DFT results

a-SiO₂ surface at a coverage of 4.1 OH/nm², loss peak (mostly the antisymmetric Si-O stretch of O bonded to two Si) in the infrared difference spectrum (after less before, reacting groups only, field normal to the surface, 20 cm-1 line width) of the step O-H* + O-SiMe2(NMe2)* → (O)2SiMe2* + HNMe2 (earlier: SiMe2(NMe2)2 binds at O-H and loses NMe2 as HNMe2), 1.5 nm² supercell by r2SCAN+rVV10 (remark: such values missed their lab check in r2SCAN+rVV10; one small patch, and a learned potential made the glass; the product may have lower forms) -> ν̃_harm 1066 cm^-1
gaseous SnS2, name: tin disulfide by ωB97M-V//ωB97X-D3(BJ) -> S 3p weight in the excess-electron MO of the relaxed anion 57 %, Sn 5p weight in the excess-electron MO of the relaxed anion 20 %, Sn 5s weight in the excess-electron MO of the relaxed anion 18 %, share of the attached electron's orbital in the relaxed anion not accounted for by the isolated atoms' occupied shells 6 %, RMS radius of the excess-electron orbital in the relaxed anion 2.3 Å
clean In₀.₂₅Ga₀.₇₅N (101̄0) facet, reaction NH3(g) → NH2* + H* (dissociative adsorption; NH2 goes to the Ga atom and H to the N atom) at two bonded surface atoms (bare Ga and bare N), surface cell area 1.39 nm² by rev-vdW-DF2//r2SCAN+rVV10 (remark: r2SCAN+rVV10 missed its lab check on barriers; one random arrangement of the alloy) -> energy barrier measured from the adsorbed state 0.84 eV, apparent barrier referenced to separated reactants -0.64 eV, backward reaction barrier 1.17 eV
the gas-phase reaction Be(NEt2)2 → BeH(NEt2) + EtN=CHMe by CCSD(T)//PBE0-D3(BJ) (remark: not checked against measurements; the saddle lies below the separated products) -> enthalpy of activation at 298 K (one step) 160.9 kJ mol⁻¹
titanium-doped HfO₂ in the polar Pca2_1 phase, Ti on 6.25% of cation sites, (001) layer under equibiaxial strain of -3%, one Hf₃₀Ti₂O₆₄ special quasi-random cell, domain-wall-free switching with interchange of spacer and polar sublayers by r2SCAN meta-GGA (remark: not checked against measurements) -> transition-state energy for polarization switching, relative to the initial polar state 94.6 meV per formula unit, energy of the polarization-reversed state with respect to the starting state, for a fixed dopant arrangement 0.0 meV per formula unit, P_sp (half the switching charge along c) 63.2 μC/cm2
bare Ir(111), Si atom (in SiH; bonded to H, and to 3 Ir of the surface) of the adsorbed product of the step SiH2Cl* → SiH2* + Cl* (earlier: SiH2Cl2 dissociates at its bond to Cl), coverage 0.98 per nm² by r2SCAN ΔSCF on r2SCAN+rVV10 geometries (remark: not checked against measurements; one H had left the Si atom beforehand, which the equation doesn't show; the product may have lower forms) -> chemical shift of the silicon 2p3/2 binding energy relative to Si with 2 H and 2 Cl neighbours in SiH₂Cl₂ vapour, with the surface's pre-adsorption work function added -3.78 eV, silicon 2p3/2 binding-energy shift due to initial-state effects, relative to Si bonded to 2 H and 2 Cl in an isolated SiH₂Cl₂ molecule, aligned to vacuum by adding the adsorbate-free slab's work function -0.21 eV, final-state (screening) part of the Si 2p3/2 shift (relative to Si bonded to 2 H and 2 Cl in gaseous SiH2Cl2, after adding the adsorbate-free surface's work function) -3.57 eV
extra H atom at an interstitial site near the amorphous SiO₂/amorphous InGaZnO₄ interface, host a-SiO₂, depth from interface 1: 1.5 Å, bonded neighbors: 1 O at q = +1, 1 In and 1 Zn at q = -1 by HSE06 hybrid DFT (remark: one site in one model) -> net spin polarization N↑ − N↓ in charge state +1 0.00 μ_B, shortest bond length of the H atom, to O, charge state +1 0.983 Å, atomic charge of H in the intrinsic atomic orbital basis, charge state +1 0.40 e
clean MgO(100) slab, surface Mg atom (bonded to 5 O; 2.2 Å below the adsorbate-free surface's top heavy atom) beside intact adsorbed TiCl4, at a coverage of 0.71/nm² by r2SCAN ΔSCF on r2SCAN+rVV10 geometries (remark: its lab check passed, but had no case like this; a bond of the surface opens) -> Mg 2p3/2 core-level shift with respect to the substrate line 0.48 eV, initial-state term of ΔE_B(Mg 2p3/2) relative to the substrate line 0.50 eV, relaxation contribution to the Mg 2p3/2 chemical shift with respect to the substrate peak -0.02 eV
As dangling bond (backed by one Al, one Ga and one In) with added F near the interface of Al2O3 on As-terminated In0.5Ga0.5As(001), in the In₀.₅Ga₀.₅As layer, 0.8 Å from its lower arsenic-terminated (001) boundary with Al₂O₃ (interface 2) by HSE06 hybrid DFT (remark: one site in one model) -> net spin polarization N↑ − N↓ in charge state 0 0.00 μ_B, shortest bond length of the F atom, to As, charge state 0 1.813 Å, atomic charge of F in the intrinsic atomic orbital basis, charge state 0 -0.51 e
H-passivated InP(001) with a 2×2 reconstruction, reaction CH3(g) + H* → CH4(g) (abstraction by a radical) at a surface P atom, 1.39 nm² periodic cell with one H atom on every dimer by RPBE//r2SCAN+rVV10 (remark: r2SCAN+rVV10 missed its lab check on barriers) -> energy barrier measured from the adsorbed state -0.01 eV, apparent barrier referenced to separated reactants 0.02 eV, reverse reaction barrier relative to the adsorbed product state 1.37 eV, overall activation energy, largest rise from any state to a later one, with desorption included 0.02 eV
wurtzite OZn, Co-on-Zn substitution, q = 0, S = 3/2, approximately C_3v symmetry by HSE06 hybrid DFT -> net spin magnetization summed over all Co sites 2.73 electrons, net spin magnetization summed over all O sites 0.25 electrons, net spin magnetization summed over all Zn sites 0.02 electrons
SiF₂ on the (110) surface of tungsten by r2SCAN+rVV10//rev-vdW-DF2 (remark: the same calculation in rev-vdW-DF2 missed its lab check) -> chemisorption or physisorption energy (negative if bound) -3.06 eV, formation energy relative to HF(g), SiH₄(g) and H₂(g) -3.91 eV
dissociative electron ionisation of an isolated SiHBrI molecule giving neutral SiHBr, I⁺ and 2 outgoing electrons by r2SCAN-D4//ωB97X-D3(BJ) (remark: not checked against measurements) -> thermodynamic energy threshold E_thr at 0 K 12.61 eV
amorphous In-Ga-Zn oxide (In:Ga:Zn = 4:2:3), In atom (with a share of the trapped electrons; neighbours O at 2.16, 2.18, 2.24, 2.25 and 2.28 Å; nearest metal In at 2.80 Å; 4.8 Å from the defect) at interstitial H (charge -1; as a hydroxyl; nearest metals In at 2.6 Å, In at 2.7 Å, In at 2.8 Å, In at 2.8 Å and Zn at 3.1 Å) by r2SCAN meta-GGA (remark: not checked against measurements; a learned potential made the glass; it may ionize in a larger cell; metals trap two of the electrons, and in HSE06 such forms are almost never as stable as charge +1; includes a lasting rearrangement of the glass; without the cell's charged background, about 0.2 eV higher per unit of positive charge; with the core hole its sign may differ) -> In 1s binding energy shift in the initial-state approximation, relative to the In mean in the pristine film 0.15 eV, In 1s binding energy shift without final-state effects, relative to the same atom in the absence of the defect 0.06 eV
amorphous In-Ga-Zn-O (In:Ga:Zn = 2:1:2), O atom (neighbours Zn at 1.95 Å (which has 4 O), Zn at 1.96 Å (4 O), In at 2.16 Å (6 O), In at 2.51 Å (5 O)), defect-free quenched configuration #3, spectral broadening 1 eV, measured ZnO peak used as the energy calibration standard by LAK with a full core hole on r2SCAN geometries (remark: not checked against measurements; a learned potential made the glass) -> O K-edge σ_abs at peak 1 of 4 0.89 Mb, oxygen K-edge photoabsorption cross section at peak 2 of 4 0.74 Mb, O K-edge XANES peak cross-section (peak 3 of 4) 0.59 Mb, oxygen K-edge X-ray absorption cross section at peak 4 of 4 0.43 Mb
wurtzite GaN (P63mc), F on N's site next to O on N's site, charge +1, atom: O with 4 Ga at 1.95 to 2.11 Å, part of the defect by r2SCAN ΔSCF (remark: such values missed their lab check) -> O 1s core-level binding energy shift relative to substitutional O on the N site in charge state +1 -0.52 eV, O 1s initial-state CLS vs. O_N (q = +1) -0.49 eV, final-state contribution to the O 1s core-level shift relative to O on the N site in charge state +1 -0.03 eV
h-BN (P63/mmc), As on N's site, with the pure elements as reservoirs by rev-vdW-DF2 with HSE06 band edges (remark: not converged with the cell's size; not checked against measurements) -> formation energy (E_F = E_g/2) 6.67 eV, most stable charge state with the Fermi level at midgap 0.00 e
amorphous In-Ga-Zn-O (In:Ga:Zn = 1:1:2), O atom (neighbours Zn at 1.83 Å (which has 3 O), Ga at 1.85 Å (4 O), Zn at 1.95 Å (5 O); 3.48 Å from the defect) at an O vacancy (charge +2; the missing O was bonded to 1 Ga and 2 Zn; nearest metals Zn at 2.4 Å, Zn at 2.5 Å, Ga at 3.0 Å, Zn at 3.6 Å and Zn at 3.6 Å), broadening width 1 eV, energies corrected to reproduce the experimental peak in ZnO by r2SCAN with half a core hole (remark: such values missed their lab check; a learned potential made the glass) -> O K-edge absorption onset at a cross section of 0.25 Mb 531.86 eV, O K-edge absorption centroid position in the 528–548 eV window 539.17 eV, E_peak (O K-edge XAS, peak 1 of 2) 537.8 eV, energy of the 2nd of 2 maxima in the oxygen K-edge X-ray absorption spectrum 544.9 eV
gas-phase ion-pair formation e⁻ + Co(acac)3 → Co(acac)2⁺ + acac⁻ + e⁻, acac: acetylacetonato by PBE0-D3(BJ)//ωB97X-D3(BJ) (remark: not checked against measurements) -> thermodynamic energy threshold E_thr at 0 K 6.28 eV
Ag at the Cu(111)/bilayer graphene coincidence interface, 1 solute atom/0.66 nm², supercell matching 12:13 surface cells, rotation θ = 16.1°, ε(graphene) = -1.5%, -1.5% by r2SCAN+rVV10 (remark: the same calculation in r2SCAN missed its lab check; an idealized interface, with no sites tried inside the graphene) -> segregation-induced change in the ideal work of separation per solute atom left on the graphene side (Rice-Wang, negative = embrittling) 2.86 eV, change in the work of separation per area (solute on the graphene fracture surface) 0.70 J/m²
gas-phase ion-pair formation e⁻ + MoCl4(OtBu) → MoCl3(OtBu)⁺ + Cl⁻ + e⁻ by B2GP-PLYP-D3(BJ)//ωB97X-D3(BJ) (remark: not checked against measurements) -> thermodynamic energy threshold E_thr at 0 K 6.58 eV
gaseous Ta(NtBu)(OH)3⁻, doublet, anion of: (tert-butylimido)trihydroxotantalum by ωB97X-D3(BJ) (remark: the ion is at best metastable) -> lowest spin population of any hydroxido ligand from Hirshfeld analysis 0.03, maximum Hirshfeld spin population (α − β) of one coordinated OH group 0.08
amorphous In-Ga-Zn-O (In:Ga:Zn = 2:2:1), In atom (bonded to 6 O; 3.88 Å from the defect) at interstitial H (charge +1; as a hydroxyl; nearest metals In at 2.3 Å, Ga at 2.6 Å, In at 2.6 Å, In at 2.7 Å and Ga at 2.9 Å) by LAK on r2SCAN geometries (remark: such values missed their lab check, which had only other elements; a learned potential made the glass) -> C_Q(¹¹⁵In) -148 MHz
Pt₃Ti (Pm3̄m), APB on (111), displacement vector 1/2[11̄0] by LDA on r2SCAN geometries (remark: the same calculation in r2SCAN missed its lab check) -> planar fault energy 272 mJ/m²